Calculated properties

the gas-phase dissociative ionization e⁻ + RuCpMe(CO)2 → RuCp(CO)2⁺ + CH3 + 2 e⁻ was studied in PBE0-D3(BJ)//ωB97X-D3(BJ) (remark: not checked against measurements), where its thermochemical threshold E_th(0 K) equals 9.21 eV. The Mg-O pair (Mg_Zn–O_i) in InGaZnO4 (No. 10) (ordered-cation model, ground-state structure for each q) was studied in DFT-HSE06 (remark: the supercell may bias an open shell's anisotropy; not checked against measurements), where its sensitivity of the defect formation energy to biaxial tensile strain in the (001) plane, charge state +1, electron chemical potential at the VBM equals -4 meV/% and its dE^f/dε under [100] uniaxial tension, charge state +1, E_F = E_V equals -13 meV/%. Within transition-state theory on r2SCAN+rVV10, the reaction O-H* + HfI4 → O-HfI3* + HI at a full inhibitor layer of bis(dimethylamino)dimethylsilane (bound by SiMe2(NMe2)2 + H* → SiC4H12N* + C2H7N; 2.1 per nm²), less one molecule per cell, on non-crystalline SiO2 with 4.1 surface OH groups per square nanometer (1.45 nm² surface unit cell, gas-phase pressure of 10 Pa) (remark: not checked against measurements; an unconfirmed saddle; one patch of a glass that a learned potential made; the reference layer relaxed to a lower form; the separated products may be too high; the slab has a lower form; with estimated vibrations) is found to have a log10 of the net rate per site in s⁻¹ at 150 °C, ignoring competing reactions of 1.9, a log10 of the net rate per site in s⁻¹ at 250 °C, ignoring competing reactions of 1.2 and a log10 of the net rate per site in s⁻¹ at 350 °C, ignoring competing reactions of 0.8. F trapped at a vacancy in Al (Fm-3m) (F next to 3 Al, including the vacancy's formation, F taken from HF with release of H2) was studied in r2SCAN+rVV10 on rescaled r2SCAN geometries (remark: not checked against measurements), where its solution energy E_sol excluding zero-point energy equals 0.34 eV and its solution energy including r2SCAN zero-point energy equals 0.27 eV. The reaction SbH3(g) → SbH2* + H* (dissociative adsorption) at facing atoms of two dimer rows (bare Si and bare Si) on (2×1) Si(001) at zero adsorbate coverage (A_cell = 2.36 nm²) was studied in r2SCAN+rVV10 (remark: a state with two lone dangling bonds may have a lower, spin-polarized form), where its zero-point correction to the reaction energy (from the separated reactants to the product) equals 0.08 eV. the formation of NH3 and Si(NH2)3(ONH2) from NH2OH and Si(NH2)4 in aqueous solution (1 M undissociated species in pure water, implicit solvent only) was studied in LC-ωPBE-D3(BJ)/SMD//B3LYP-D4 (remark: checked against only a few measurements), where its free energy of reaction ΔG_r (T = 25 °C) equals -35.4 kJ mol⁻¹. Within harmonic transition-state theory on RPBE//rev-vdW-DF2, the reaction NHN* → N2* + H* on Rh(211) (remark: the barrier may be far too high, as the path may not begin at the reactant's lowest pose) is found to have a log10 k_fwd (s⁻¹) at 200 °C of 9.2, a log10 k_fwd (s⁻¹) at 300 °C of 10.1, a log10 k_fwd (s⁻¹) at 400 °C of 10.8 and a log10 of the site-normalized backward rate constant in s⁻¹ at unit coverages, 300 °C of -3.1. Within CCSD(T)//ωB97X-D3(BJ), dissociative electron ionisation of an isolated RhF2(OH) molecule giving neutral RhF(OH), F⁺ and 2 outgoing electrons (remark: not checked against measurements) is found to have a thermochemical threshold E_th(0 K) of 20.35 eV. The Si-vacancy pair (Si_Al–Va_O) in alpha-Al2O3 (charge -2, spin 1/2, about C1 symmetry, nucleus: Si with 1 O at 1.90 Å, part of the defect and with the most spin) was studied in DD-PBE0 on HSE06 geometries, where its ∫(ρ↑ − ρ↓) dV over the atom's Voronoi cell equals 0.591 electrons. the aqueous cleavage of the Si-N bond of Si(NH2)3-NHSi(NH2)3 (a cluster model of silicon nitride) by HF with H3O⁺ (3 further explicit waters, etchant at 1 mol/L, its parts already together, associative path) was studied in ωB97M-V/C-PCM//B3LYP-D4 (remark: this method missed its lab check), where its Gibbs energy of the seventh transition state relative to the separated reactants (H transfer, 25 °C) equals -113.6 kJ/mol, its Gibbs free energy change ΔG from the free reactants to the 7th intermediate (adduct) at 25 °C equals -131.6 kJ mol⁻¹, its Gibbs energy of the eighth transition state relative to the separated reactants (Si-N breaks, 25 °C) equals -117.5 kJ/mol and its ΔG_PC relative to isolated reactants (T = 25 °C) equals -171.1 kJ mol⁻¹. Within LAK on r2SCAN geometries, an O atom (neighbours Ga at 1.78 Å (which has 3 O), Ga at 1.82 Å (4 O); 2.78 Å from the defect) at an O vacancy holding two H (charge +1; as H2; the missing O was bonded to 2 Ga and 2 Zn; nearest metals Ga at 1.9 Å, Zn at 2.4 Å, Zn at 3.0 Å, Zn at 3.0 Å and Ga at 3.1 Å) in amorphous ternary oxide containing gallium and zinc in a mole ratio of 1 to 1 (remark: not checked against measurements; a learned potential made the glass; this form is never the stable one in HSE06) is found to have a ¹⁷O isotropic hfcc of -52.4 MHz, a smallest-magnitude principal component of the oxygen-17 hyperfine interaction of -42.3 MHz, an oxygen-17 principal hyperfine parameter A of intermediate magnitude of -43.1 MHz and a principal ¹⁷O hyperfine coupling constant of largest magnitude of -71.8 MHz. adsorbed MoCl5 on Si-terminated Mo3Si(110) carrying 5.2 pre-adsorbed I per nm² (slab cell with a surface area of 1.35 nm²) was studied in rev-vdW-DF2 (remark: this method missed its lab check on clean surfaces; an adsorbed state may be short-lived), where its adsorption energy E_ads (negative = bound) equals -1.72 eV. Within r2SCAN-D4//ωB97X-D3(BJ), the gas-phase protolysis TiI4 + (CH3)2NNH2 → Ti(CH3N(CH3)NH)I3 + HI (remark: the same calculation in ωB97M-V missed its lab check on transition metals' reaction enthalpies) is found to have a ΔH_rxn at 298 K of -7.6 kJ mol⁻¹. Within rev-vdW-DF2, the dissociation of adsorbed MoNF4 into adsorbed MoNF3 and F on Mo/N-terminated β-Mo2N(001) (remark: the barrier may be too low, as DFT didn't follow the whole path) is found to have a molybdenum-fluorine distance in the activated complex (bond being broken) of 3.36 Å, a modulus of the imaginary harmonic frequency of the transition structure on a rigid slab of 98 cm-1, a net Bader charge of the adsorbate at the transition state of -1.85 e and a zero-point energy correction to the forward activation energy of -0.01 eV. Within CCSD(T)//ωB97X-D3(BJ), the gas-phase dissociative ionization e⁻ + TeCl(NEtMe) → Te(NEtMe) + Cl⁺ + 2 e⁻ (remark: not checked against measurements) is found to have a thermochemical threshold E_th(0 K) of 15.63 eV. Within ωB97M-V//ωB97X-D3(BJ), the gas-phase dissociative electron attachment e⁻ + Mo(NMe2)2 → Mo(NMe2) + NMe2⁻ (remark: not checked against measurements) is found to have a thermochemical threshold E_th(0 K) of 2.65 eV.